Calculated properties

AcCdSbSe(101) surface (Pmmn, No. 59) by r²SCAN+rVV10 => workfunction 4.51 eV